DFT results

Formula  Space group  System  measured  Method  Result
InAlN2  Pmn21  neutral In vacancy, 32-atom cell  -  DFT (PBE)  average outward movement of the atoms coordinating the defect site 0.136 angstrom; largest host-atom relaxation distance 0.213 angstrom
(110) zinc blende AlN surface  -  7.7 Å film  AlN (P63mc): electron affinity = 1.9 eV  DFT (r2SCAN)  CBM depth below vacuum 2.90 eV
(100) ZrTiGe2Si2 surface  C2  6.6 Å film  -  DFT (PBE)  workfunction 4.08 eV
Hf3ZrV2Re6  P3m1  -  -  DFT (PBE)  cell volume per atom 17.1 Å^3/atom
TaNbP2  Pc  neutral Ta-on-Nb antisite, 32-atom cell, from the pure elements  -  DFT (PBEsol)  E_form 0.15 eV
Al2HfO5  Cmcm  -  -  mBJ  hole conductivity effective mass (directional harmonic mean) 1.329 mₑ
Ga2SeS  P3m1  sheet, 2 layers  -  HSE06@PBE  calculated electronic band gap 2.46 eV
Ga2SbBi  R3m  (11-20) surface, 8.9 Å film  -  DFT (PBE)  CBM depth below vacuum 3.98 eV